First-principles data

r²SCAN+rVV10 gives the band of the O-H stretch of weakly hydrogen-bonded OH bonded to Si (the lower in wavenumber of 2 such; one mode per cell) at the reacting site before the step O-HfI3* + H2O → O-HfI2(OH)* + HI (earlier: HfI4 binds at O-H and loses I as HI) on α-cristobalite SiO2(101) with 4.9 single silanols per nm² (1.6 nm² cell) (remark: such values missed their lab check in r2SCAN+rVV10) a harmonic wavenumber of 3712 cm-1 and a harmonic wavenumber with D in place of H of 2704 cm-1.